Q: What does HSE give for V2Au (P-1, #2)?
A: The density of states N(E) averaged over approximately EF ± 0.4 eV is 0.621 states/eV per atom.

Q: What does vdW-DF give for SrLaAu4 (Cmmm, #65)?
A: The density of states N(E) averaged over approximately EF ± 0.4 eV is 0.579 states/eV per atom.

Task: estimate the TM result for ScTiB4 (P6/mmm, #191) (2 + 2 superlattice).
Answer: density of states N(E) averaged over approximately EF ± 0.4 eV 0.226 states/eV per atom

Q: What does GGA-PBEsol give for Ni3Sb (Pm-3m)?
A: The density of states N(E) averaged over approximately EF ± 0.4 eV is 0.778 states/eV per atom and the highest phonon frequency at q = 0 for the cell used in the calculation is 254.3 cm⁻¹.

Q: What does r2SCAN+rVV10 give for TiMo2Ga9 (Fmmm)?
A: The density of states N(E) averaged over approximately EF ± 0.4 eV is 0.366 states/eV per atom.

Q: What does r²SCAN give for PtCu3 (Pm-3m)?
A: The density of states N(E) averaged over approximately EF ± 0.4 eV is 0.436 states/eV per atom.

Q: What does r²SCAN give for cubic TiAl3?
A: The density of states N(E) averaged over approximately EF ± 0.4 eV is 0.523 states/eV per atom, the arithmetic mean of the Voigt and Reuss shear moduli is 77.96 GPa, the VRH-averaged elastic modulus E is 191.1 GPa, the C11 is 206.3 GPa, the C12 is 71.08 GPa and the C44 is 85.75 GPa.
Measurements on TiAl3 (tI8, I4/mmm) find a shear modulus of 93 GPa (polycrystal, average of single-crystal constants). Measurements on TiAl3 (I4/mmm) find a Young's modulus of 215 GPa.

Task: estimate the r²SCAN result for YZn2AlGa (F222, #22).
Answer: density of states N(E) averaged over approximately EF ± 0.4 eV 0.233 states/eV per atom, highest phonon frequency at q = 0 for the cell used in the calculation 299.0 cm⁻¹ and ΔH_mix relative to YZn2Ga2 (I4/mmm) and YZn2Al2 (I4/mmm) -2.564 meV per atom

Q: What does DFT-LDA give for Ca4Ag3AuAs4 (Imm2, #44)?
A: The density of states N(E) averaged over approximately EF ± 0.4 eV is 0.099 states/eV per atom.

Q: What does PBEsol+SOC give for Pr2Zr2O5S2 (I4/mmm, #139)?
A: The density of states N(E) averaged over approximately EF ± 0.4 eV is 1.034 states/eV per atom, the maximum site-projected spin moment is 1.853 Bohr magnetons and the maximum absolute local orbital moment is 1.650 Bohr magnetons.

Q: What does vdW-DF3-opt2 give for VMo3 (Immm, #71)?
A: The density of states N(E) averaged over approximately EF ± 0.4 eV is 0.574 states/eV per atom.

Task: estimate the GGA-PBEsol result for Au8OF6 (R-3, #148).
Answer: density of states N(E) averaged over approximately EF ± 0.4 eV 0.464 states/eV per atom, arithmetic mean of the Voigt and Reuss shear moduli 8.01 GPa, VRH-averaged elastic modulus E 23.39 GPa, C11 114.2 GPa, C12 92.81 GPa and C13 92.51 GPa

Task: estimate the r2SCAN+SOC result for Sr2Pt2Si3Ge3 (C2, #5).
Answer: density of states N(E) averaged over approximately EF ± 0.4 eV 0.289 states/eV per atom

Q: What does TPSS give for MoWPt10 (C2/m)?
A: The density of states N(E) averaged over approximately EF ± 0.4 eV is 0.978 states/eV per atom.

Q: What does GGA-PBEsol give for Mg3Zn2 (Immm, #71) (remark: doubtful: it relaxed to a cell whose proportions differ from the given one's by over 8%)?
A: The density of states N(E) averaged over approximately EF ± 0.4 eV is 0.323 states/eV per atom.

Q: What does HSE give for Re2FeAl (Pmmm, #47)?
A: The density of states N(E) averaged over approximately EF ± 0.4 eV is 0.426 states/eV per atom, the spin polarization near the Fermi level is -11.95 % and the maximum site-projected spin moment is 2.966 Bohr magnetons.

Task: estimate the AM05 result for VTaO4 (F222, #22) (remark: not the ground state).
Answer: density of states N(E) averaged over approximately EF ± 0.4 eV 0.635 states/eV per atom and maximum site-projected spin moment 1.550 Bohr magnetons

Q: What does rev-vdW-DF2 give for Zr2VW (R-3m, #166)?
A: The density of states N(E) averaged over approximately EF ± 0.4 eV is 1.399 states/eV per atom and the maximum site-projected spin moment is 1.774 Bohr magnetons.

Q: What does r2SCAN+D3(BJ)-ATM give for Ta10MoW (C2/m) (-1.5% biaxial strain in the (001) plane)?
A: The density of states N(E) averaged over approximately EF ± 0.4 eV is 1.055 states/eV per atom.

Task: estimate the r²SCAN result for MnCoNi4 (Pmmm, #47).
Answer: density of states N(E) averaged over approximately EF ± 0.4 eV 0.869 states/eV per atom, spin polarization near the Fermi level -61.01 % and maximum site-projected spin moment 3.610 Bohr magnetons

Q: What does r²SCAN give for Zr3PdZn2 (P4/mmm, #123)?
A: The density of states N(E) averaged over approximately EF ± 0.4 eV is 0.731 states/eV per atom.

Task: estimate the r²SCAN result for Mo2Al (P-3m1, #164).
Answer: density of states N(E) averaged over approximately EF ± 0.4 eV 0.473 states/eV per atom and highest phonon frequency at q = 0 for the cell used in the calculation 371.8 cm⁻¹

Task: estimate the optB88-vdW result for Y6Co4NiPd (I4/mmm, #139) (+2.4% uniaxial strain along [100]).
Answer: density of states N(E) averaged over approximately EF ± 0.4 eV 0.634 states/eV per atom, spin polarization near the Fermi level -2.85 % and maximum site-projected spin moment 0.879 Bohr magnetons

Task: estimate the vdW-DF3-opt1 result for CdSe (P3221, #154) (on the lattice of HgSe).
Answer: density of states N(E) averaged over approximately EF ± 0.4 eV 0.082 states/eV per atom and highest phonon frequency at q = 0 for the cell used in the calculation 196.0 cm⁻¹